Simulation summary

P on O's site in α-Ga2O3 (R-3c) (charge -1, no free-carrier scattering, 1e20 defects/cm³) was studied in r2SCAN + T-matrix and Boltzmann transport (remark: this method missed its lab check on dopants that give free carriers; the defect's scattering is probably a little low), where its lattice thermal conductivity perpendicular to the c axis at 300 K equals 12.4 W/m-K and its lattice contribution to the thermal conductivity in the c direction at 300 K equals 13.3 W/m-K.
the reaction Ti(N(CH3)2)(Cp)* → Ti(N(CH3)2)* + (Cp)* on Al-terminated Al3Ti(110) was studied in harmonic transition-state theory on r2SCAN+rVV10//rev-vdW-DF2 (remark: the same calculation in rev-vdW-DF2 missed its lab check on barriers; the program warned about an electronic state), where its base-10 logarithm of the forward reaction rate constant in s⁻¹ at 200 °C equals -11.0, its base-10 logarithm of the forward reaction rate constant in s⁻¹ at 300 °C equals -6.7, its base-10 logarithm of the forward reaction rate constant in s⁻¹ at 400 °C equals -3.6 and its log10 of the site-normalized backward rate constant in s⁻¹ at unit coverages, 300 °C equals 5.0.
Within r²SCAN, a Ga atom (bonded to 3 O and 1 H; to 4 O without the defect; 1.58 Å from the defect) at an O vacancy holding one H (charge +1; as H on metal; the missing O was bonded to 1 Ga and 2 Zn; nearest metals Ga at 1.6 Å, Zn at 2.0 Å, Zn at 2.1 Å, Zn at 3.4 Å and Ga at 3.6 Å) in a-InGaZnO4 (low density, 5.24 g/cc) (remark: not checked against measurements; a learned potential made the glass; without the cell's charged background, about 0.2 eV higher per unit of positive charge; with the core hole its sign may differ) is found to have a Ga 1s binding energy shift in the initial-state approximation, relative to the Ga mean in the pristine film of -0.04 eV and an initial-state gallium 1s core-electron binding energy minus that of the same atom without the defect of 0.70 eV.
Within r2SCAN+rVV10 on r2SCAN geometries, copper interstitial in amorphous SiOCN with 11% hydrogen (total charge +2, E_F halfway between the band edges, sample mean over cells with the metal at each cell's lowest-energy site) (remark: not checked against measurements; the glass is a bond-switching model) is found to have a solution energy referenced to bulk Cu of 4.72 eV and a solution energy relative to a free Cu atom of 0.58 eV.
An O atom (of a hydroxyl; neighbours In at 2.19 Å (which has 6 O), In at 2.23 Å (6 O), In at 2.40 Å (5 O); H at 0.980 Å; 0.98 Å from the defect) at interstitial H (charge +1; as a hydroxyl; nearest metals In at 2.6 Å, In at 2.6 Å, In at 2.9 Å, In at 3.2 Å and Ga at 3.4 Å) in amorphous In-Ga oxide (In:Ga = 2:1) was studied in r²SCAN (remark: not checked against measurements; a learned potential made the glass; without the cell's charged background, about 0.2 eV higher per unit of positive charge; with the core hole its sign may differ), where its O 1s binding energy shift in the initial-state approximation, relative to the O mean in the pristine film equals 1.01 eV and its initial-state oxygen 1s core-electron binding energy minus that of the same atom without the defect equals 1.23 eV.
Within HSE06 + Boltzmann transport with a constant relaxation time, TaNiGe (Pnma) (relaxed using the r2SCAN functional, b the shortest axis and c the longest) (remark: the same calculation in r2SCAN missed its lab check on Hall coefficients for a constant mean free path; a component's sign depends on the scattering that is assumed) is found to have an ordinary Hall effect (OHE) coefficient in a weak a-axis magnetic field at 295 K (negative for electrons) of 2.22 ×10⁻¹⁰ m³/C, a normal Hall coefficient at 295 K (low field along b, negative for n-type conduction) of 3.01 ×10⁻¹⁰ m³/C, an ordinary part of the weak-field Hall coefficient at 295 K for H//c (R_H < 0 if electron-like) of 1.06 ×10⁻¹⁰ m³/C and a directional mean of the ordinary Hall coefficient for ω_cτ ≪ 1 at 295 K (R_H < 0 for electrons) of 2.10 ×10⁻¹⁰ m³/C.
The reaction N-H* + SiI4 → N-SiI3* + HI (first ligand exchange) on β-Si3N4(0001) with 6.0 NH2 and 6.0 NH per nm² (1.50 nm² cell) was studied in HSE06-D3(BJ)//r2SCAN+rVV10 with a ωB97M-V cluster correction (remark: r2SCAN+rVV10 missed its lab check on barriers; a lower path may exist), where its forward reaction barrier from the adsorbed state equals 0.94 eV, its apparent activation energy (TS relative to the separated reactants) equals 0.28 eV, its E_b,rev referenced to the adsorbed products equals 1.41 eV and its ΔE‡_overall, largest rise from any state to a subsequent one, desorption step included equals 0.94 eV.
Within GGA-PBEsol, TiO2:Sr,F (rutile, 1 Sr_Ti + 2 F_O in 8 f.u.) (most stable arrangement identified, unstressed, Imm2 (No. 44), ideal rutile frame with a ≤ b) (remark: not checked against measurements) is found to have a unit-cell dimension a of 4.975 Å, a b-axis lattice constant of 4.975 Å, a lattice parameter c of 2.974 Å, a V_f.u. of 36.17 Å³ and a maximum absolute deviation of the lattice angles α, β, γ from 90° of 10.6 °.
AlH(N(CH3)2)2 adsorbed on Al-terminated RuAl(100) was studied in RPBE//rev-vdW-DF2 (remark: the same calculation in rev-vdW-DF2 missed its lab check), where its binding energy to the surface (negative if bound) equals -1.96 eV and its formation energy taking Al(s), CH4(g), NH3(g) and H2(g) as the reference states equals 2.60 eV.
the gas-phase ion-pair formation e⁻ + MoCl(OEt) → Mo(OEt)⁺ + Cl⁻ + e⁻ was studied in ωB97M-V//ωB97X-D3(BJ) (remark: not checked against measurements), where its thermochemical onset at 0 K equals 7.79 eV.
Within GGA-PBEsol, Pca21-phase Hf0.5Zr0.5O2 doped with 3.12% Gd and 3.12% Sc (cation-site basis) and containing 1.56% compensating O vacancies (O-site basis) (unstressed, disorder represented by a single Hf15Zr15GdScO63 quasirandom cell) (remark: not checked against measurements) is found to have an a-axis length of 5.243 Å, a b lattice parameter of 5.041 Å and a lattice constant c of 5.076 Å.
Within GGA-PBEsol, CuAu-type NbIr (remark: not checked against measurements; the lattice has imaginary phonons at 295 K in one or more functionals) is found to have a Sharvin conductance per unit area through the (001) plane of 1.16 ×10¹⁵ S/m², a Sharvin conductance per unit area through the (100) plane of 1.23 ×10¹⁵ S/m², a Sharvin conductance per unit area through the (110) plane of 1.37 ×10¹⁵ S/m², a Sharvin conductance per unit area through the (101) plane of 1.32 ×10¹⁵ S/m², a Sharvin conductance per unit area through the (111) plane of 1.37 ×10¹⁵ S/m² and a ballistic conductance per area, mean over all planes of 1.32 ×10¹⁵ S/m².
An In atom (bonded to 5 O; 2.94 Å from the defect) at an O vacancy holding two H (charge +2; as one H on metal and a hydroxyl; the missing O was bonded to 2 Ga and 1 Zn; nearest metals Ga at 1.8 Å, Ga at 1.9 Å, Zn at 2.1 Å, Ga at 2.5 Å and Ga at 3.7 Å) in amorphous 2:1:1 indium-gallium-zinc oxide was studied in r²SCAN (remark: not checked against measurements; a learned potential made the glass; without the cell's charged background, about 0.2 eV higher per unit of positive charge; with the core hole its sign may differ), where its In 1s binding energy shift in the initial-state approximation, relative to the In mean in the pristine film equals 0.03 eV and its initial-state indium 1s core-electron binding energy minus that of the same atom without the defect equals 0.32 eV.
the surface reaction Rh(C2H5)F_ads → RhF_ads + C2H5_ads at the Al/Rh-terminated (110) surface of RhAl was studied in harmonic transition-state theory on rev-vdW-DF2 (remark: this method missed its lab check on barriers; further bonds break past the saddle), where its base-10 logarithm of the forward reaction rate constant in s⁻¹ at 200 °C equals 3.9, its base-10 logarithm of the forward reaction rate constant in s⁻¹ at 300 °C equals 5.4, its base-10 logarithm of the forward reaction rate constant in s⁻¹ at 400 °C equals 6.5 and its log10 of the site-normalized backward rate constant in s⁻¹ at unit coverages, 300 °C equals 10.7.
Within r2SCAN-D4//ωB97X-D3(BJ), dissociative electron capture by ScI to give Sc + I⁻ in the gas phase (remark: not checked against measurements; a ground state's spin is unsure) is found to have a thermochemical onset at 0 K of 0.55 eV.
The reaction [C2H3O2]* + Hf(MeCp)2Me(OMe) → Me* + [C2H3O2]Hf(MeCp)2(OMe)* (Hf(MeCp)2Me(OMe) = methoxo(methyl)bis(methylcyclopentadienyl)hafnium) at a full inhibitor layer of acetic acid (bound by AcOH + OH* → C2H3O2* + H2O; 6.7 per nm²) on amorphous HfO2 with 6.7×10¹⁴ OH/cm² (at a gas pressure of 10 Pa, in a 1.19 nm² simulation cell) was studied in transition-state theory on optB88-vdW//r2SCAN+rVV10 (remark: not checked against measurements; one patch of a glass that a learned potential made; other bonds change too; the product can fall back, so it assumes a further step that takes 1 s; with estimated vibrations), where its log10 of the net rate per site in s⁻¹ at 150 °C, ignoring competing reactions equals -25.5, its log10 of the net rate per site in s⁻¹ at 250 °C, ignoring competing reactions equals -23.9 and its log10 of the net rate per site in s⁻¹ at 350 °C, ignoring competing reactions equals -22.8.
the overall reaction MoCl4(g) + 2 HCOOH(g) → Mo(s) + 2 CO2(g) + 4 HCl(g) was studied in r2SCAN+rVV10//rev-vdW-DF2 (remark: this method missed its lab check, putting depositions too far uphill), where its electronic energy change of the reaction, ΔE equals 0.97 eV, its thermodynamic driving force as ΔG of reaction at 200 °C, each gas at 1 bar equals -1.02 eV, its thermodynamic driving force as ΔG of reaction at 300 °C, each gas at 1 bar equals -1.37 eV and its thermodynamic driving force as ΔG of reaction at 400 °C, each gas at 1 bar equals -1.71 eV.
the gas-phase reaction Mo(C6H6)2 → Mo(C6H6) + C6H6 was studied in a collision-limit estimate on PBE0-D3(BJ) (remark: not checked against measurements), where its log10 of the upper limit to the high-pressure-limit rate constant (s⁻¹) at 200 °C equals -18.2, its log10 of the upper limit to the high-pressure-limit rate constant (s⁻¹) at 300 °C equals -11.7 and its log10 of the upper limit to the high-pressure-limit rate constant (s⁻¹) at 400 °C equals -7.1.
Interstitial H in wurtzite AlN (P63mc) (charge -1, atom: N with 4 Al at 1.84 to 1.91 Å, 2.3 Å from the defect) was studied in r2SCAN ΔSCF (remark: such values missed their lab check), where its N 1s binding energy shift with respect to the pristine bulk equals -0.93 eV, its N 1s BE shift due to initial-state effects, relative to the perfect lattice equals -0.92 eV and its screening contribution to the N 1s binding-energy shift with respect to the pristine crystal equals -0.01 eV.
the H_Rh defect 2.2 Å below the Rh(111) surface (H sits at the side of the vacancy, whose formation is included) was studied in RPBE on rescaled rev-vdW-DF2 geometries (remark: the same calculation in rev-vdW-DF2 missed its lab check on pure metals), where its substitution energy (H taken from gaseous ½ H2, Rh returned to solid Rh) equals 1.39 eV and its E_seg (vs. equivalent site 4.3 Å deep, negative when this site is preferred) equals -0.45 eV.
Within r2SCAN+rVV10, the band of the skeletal bend at Ru bonded to C and 9 Ru (mixed with the skeletal bend at CH2 bonded to C and three Ru; antisymmetric Ru-C stretch of CH2 bonded to C and three Ru; one mode per cell) at the reacting site before the step Et* + H* → C2H6 (earlier: C2H6 dissociates at a bond to H) on clean Ru(0001) (1.0 nm² per periodic cell) (remark: not checked against measurements) is found to have an IR band intensity per simulation cell (electric field along the surface normal) of 0.0 km/mol.
gaseous CuCp(CO)⁺ (doublet, cation of: carbonyl(cyclopentadienyl)copper) was studied in ωB97X-D3(BJ), where its shortest distance from the central copper atom to a ligand carbon atom equals 1.907 Å, its longest Cu–C distance from the central atom to a ligand equals 2.284 Å and its C–Cu–Cp bond angle equals 173 °.
A substitutional rhodium impurity at the zirconium site (Rh_Zr) in m-ZrO2 (net magnetization 0 μB (q = -1), 1 μB (q = -2)) was studied in HISS (remark: one charge is never the lowest (negative U); the host also self-traps holes; such barriers missed their lab check, and real ones can be far lower), where its classical barrier for hole capture at charge state -2 (configuration-coordinate diagram) equals 2.05 eV and its Marcus barrier for hole capture in charge state -2 equals 1.60 eV.
β-ZrSi (geometry optimized at the r²SCAN level, axis convention c < a < b) was studied in r2SCAN + Boltzmann transport with a constant relaxation time (remark: this method missed its lab check on Hall coefficients for a constant mean free path; a component's sign depends on the scattering that is assumed), where its ordinary Hall effect (OHE) coefficient in a weak a-axis magnetic field at 295 K (negative for electrons) equals -10.5 ×10⁻¹⁰ m³/C, its normal Hall coefficient at 295 K (low field along b, negative for n-type conduction) equals -2.04 ×10⁻¹⁰ m³/C, its ordinary part of the weak-field Hall coefficient at 295 K for H//c (R_H < 0 if electron-like) equals -20.7 ×10⁻¹⁰ m³/C and its directional mean of the ordinary Hall coefficient for ω_cτ ≪ 1 at 295 K (R_H < 0 for electrons) equals -11.1 ×10⁻¹⁰ m³/C.